* Mo1 S6 W1 in P4cc, tetragonal: rev-vdW-DF2 (remark: doubtful: the cell and its end members may not have kept one structure) ΔE_mix vs. P4/ncc WS3 and P4/ncc MoS3 -0.361 meV per atom